r2SCAN shifted to the HSE06 gap run on trigonal FrV2SbO8 (space group No. 147) finished: refractive index at 589 nm (across c) = 1.85, refractive index at 589 nm (along c) = 1.94